compound  symmetry  system  functional  remark  result
MnP-type chromium monophosphide  Pnma, #62  (001) facet, film 5.9 angstroms in thickness  DFT-PBE  doubtful  mean NN distance 2.287 Å; slab thickness d between the centres of the outermost atoms 5.074 Å; smallest interatomic separation 2.272 Å
Pb4SnSeTe4  R3m, #160  (11-20) facet, film 4.5 angstroms in thickness  DFT-PBEsol  -  mean NN distance 2.936 Å; slab thickness d between the centres of the outermost atoms 2.577 Å; smallest interatomic separation 2.722 Å
Al3As2Sb  Imm2, #44  (010) facet, film 12.5 angstroms in thickness  DFT-PBE  -  mean NN distance 2.509 Å; slab thickness d between the centres of the outermost atoms 10.92 Å; smallest interatomic separation 2.474 Å
CaF2  Pnma  (010) surface, 7.1 Å film  DFT-PBEsol  -  mean NN distance 2.240 Å; slab thickness d between the centres of the outermost atoms 6.088 Å; smallest interatomic separation 2.225 Å
rock salt strontia  -  (001) facet, film 15.6 angstroms in thickness  DFT-PBE  -  mean NN distance 2.547 Å; slab thickness d between the centres of the outermost atoms 12.95 Å; smallest interatomic separation 2.508 Å
delafossite LaCuO2  R-3m  (11-20) surface, 7.6 Å film  DFT-r2SCAN  -  mean NN distance 1.921 Å; slab thickness d between the centres of the outermost atoms 5.453 Å; smallest interatomic separation 1.786 Å
Ni2InSb  Pmn21, #31  (100) facet, film 5.7 angstroms in thickness  DFT-PBE  -  mean NN distance 2.542 Å; slab thickness d between the centres of the outermost atoms 4.198 Å; smallest interatomic separation 2.485 Å
hafnium titanate  P-421m, #113  (100) facet, film 7.1 angstroms in thickness  DFT-PBE  -  mean NN distance 1.918 Å; slab thickness d between the centres of the outermost atoms 6.780 Å; smallest interatomic separation 1.808 Å
WGeSi  Cmcm, #63  (010) facet, film 12.1 angstroms in thickness  DFT-PBE  -  mean NN distance 2.606 Å; slab thickness d between the centres of the outermost atoms 11.30 Å; smallest interatomic separation 2.488 Å
WMoO5  Amm2, #38  (010) facet, film 5.6 angstroms in thickness  DFT-PBEsol  -  mean NN distance 1.856 Å; slab thickness d between the centres of the outermost atoms 4.309 Å; smallest interatomic separation 1.825 Å
Re2SiGe  P21, #4  (100) facet, film 14.5 angstroms in thickness  DFT-PBEsol  -  mean NN distance 2.454 Å; slab thickness d between the centres of the outermost atoms 13.47 Å; smallest interatomic separation 2.397 Å
ilmenite-type zinc metastannate  R-3, #148  (0001) facet, film 18.7 angstroms in thickness  DFT-PBEsol  -  mean NN distance 2.002 Å; slab thickness d between the centres of the outermost atoms 16.59 Å; smallest interatomic separation 1.884 Å
Li2TaSbO6  R-3  (11-20) surface, 7.8 Å film  DFT-PBE  -  mean NN distance 1.929 Å; slab thickness d between the centres of the outermost atoms 7.479 Å; smallest interatomic separation 1.813 Å
BeSnAs2  R3m, #160  (11-20) facet, film 8.0 angstroms in thickness  DFT-PBE  -  mean NN distance 2.355 Å; slab thickness d between the centres of the outermost atoms 6.667 Å; smallest interatomic separation 2.215 Å
Al5P2As3  R3m  (11-20) surface, 6.0 Å film  DFT-PBE  -  mean NN distance 2.407 Å; slab thickness d between the centres of the outermost atoms 4.536 Å; smallest interatomic separation 2.333 Å
zinc(II) oxide  -  (10-10) surface slab, about 14 Å thick, with cadmium in place of the outermost zinc  DFT-PBE  -  mean NN distance 1.997 Å; thickness between the outermost atoms 12.61 Å; minimum distance d_min from a substitution site to any atom in the rest of the slab 2.102 Å